Ga1 In2 S1 Se2, nanosheet; PBE+D3 (remark: doubtful); EA 4.2 eV
cadmium(II) chloride [P-4m2, #115], nanosheet, number of layers: 5; PBE+D3; EA 4.7 eV
O4 Si1 Sn1 [Cmmm, #65], (010) surface, slab thickness = 13.0 Å; DFT (PBEsol); EA 6.0 eV
As1 Ga3 N1 P1 [Cm, #8], (010) surface, slab thickness = 7.3 Å; r2SCAN+D3(BJ); EA 3.7 eV
CuPt-ordered Ga2PAs [R3m], (11-20) surface, 8.0 Å film; HSE06@PBE; EA 3.9 eV
rutile titania [P42/mnm, #136], (110) surface, slab thickness = 16.2 Å; rSCAN; EA 5.7 eV; vs experiment: TiO2 (rutile, P42/mnm): electron affinity = 3.9 eV (approximate)
GaAl2As3 [Imm2], (010) surface, 6.0 Å film; DFT (PBE); EA 4.9 eV
BaCaF4 [R-3m], (11-20) surface, 4.1 Å film; PW91; EA 1.2 eV
corundum-type indium(III) oxide, (0001) surface, slab thickness = 7.2 Å; PBEsol+D3(BJ); EA 5.5 eV; vs experiment: In2O3 (Ia-3): electron affinity = 4.5 eV
SrCaTi2O6 [I-42m], (100) surface, 10.8 Å film; DFT (PBEsol); EA 3.7 eV
Al2AsSb [P3m1], (11-20) surface, 10.4 Å film; DFT (PBEsol); EA 4.0 eV
Be2 Bi1 I1 [P3m1, #156], (11-20) surface, slab thickness = 8.2 Å; r2SCAN meta-GGA (remark: doubtful: the cells may differ in a second way, such as a distortion that only some of them made, so their differences needn't come from the stated change); EA 3.6 eV
C [Fd-3m], (110) surface, 7.5 Å film, hydrogen-capped; DFT (PBEsol); EA 1.0 eV
Se1 Te1 W1, neutral selenium monovacancy in a sheet, 36 atoms per supercell; PBE0@PBE (remark: doubtful); EA 3.6 eV
Al1 In2 Sb3 [I-4m2, #119], (100) surface, slab thickness = 4.6 Å; DFT (PBE); EA 3.8 eV
monoclinic zirconium dioxide, (010) surface, slab thickness = 10.4 Å; DFT (PBEsol); EA 1.5 eV; vs experiment: ZrO2 (phase not stated): electron affinity = 2.07 eV